Simulation summary

We ran PBEsol on the (001) face of KTlCl4 (I4_1/a, no. 88) (thickness t = 7.5 Å) and found that its EA is 4.99 eV.
We ran HISS on the (11-20) surface of SrAgBi (P63mc) (7.3 Å film) and found that its computed electronic band gap is 0.47 eV.
We ran r2SCAN+rVV10 on the (001) face of VP4 (C2/c, no. 15) (thickness t = 10.8 Å) (remark: doubtful: it includes the strain energy of another functional's geometry) and found that its E_surf is 1.19 J/m².
We ran PBEsol on Cl_O (6-fold site) in Ba3SrNb2O9 (P-3m1, no. 164) (1 of 18 replaced) and found that its computed widest DOS gap near the Fermi level EF is 2.700 eV and its computed gap between the highest occupied and lowest unoccupied levels is 0.000 eV.
When a neutral Ti-on-Zr antisite (site 1 of 2) in Ti2Zr2MoC5 (R3m) (40-atom cell, from the pure elements) is calculated with r2SCAN+D3(BJ), the energy of formation is 0.04 eV.
We ran SevenNet-0 (machine-learned potential) on SrLaPd2As2 (P-3m1, no. 164) (remark: without LO-TO splitting) and found that its highest Γ-point phonon frequency is 162 cm-1.
When B substituting for P in SrPdP (I41md) (1 in 10) is calculated with HSE06, the D(E) averaged from about 0.4 eV below to about 0.4 eV above EF is 0.326 states/eV per atom.
When MgAu2AgAl2 (P-3m1, no. 164) is calculated with LDA, the D(E) averaged from about 0.2 eV below to about 0.2 eV above EF is 0.255 states/eV per atom.
When neutral Rb_Fr in FrRbMnF6 (F-43m, no. 216) (36-site supercell) is calculated with PBEsol, the computed widest DOS gap near the Fermi level EF is 2.553 eV and the computed gap between the highest occupied and lowest unoccupied levels is 2.553 eV.
We ran r2SCAN+D3(BJ) on the (100) face of BaMgAl2Si (Imm2, no. 44) (thickness t = 9.0 Å) and found that its computed electronic band gap is 0.00 eV.
We ran PBEsol+DMFT on neutral Vac_O (site 3 of 3) in BaV2O6 (C2/m, no. 12) (27-site supercell) and found that its largest long-lived d-shell local moment in the paramagnetic state is 1.908 Bohr magnetons and its largest instantaneous d-electron local moment is 2.248 Bohr magnetons.
We ran HSE06 on the (010) face of CaBi2O4 (Fdd2, no. 43) (thickness t = 8.9 Å) (remark: doubtful: it includes the strain energy of another functional's geometry) and found that its E_surf is 0.36 J/m².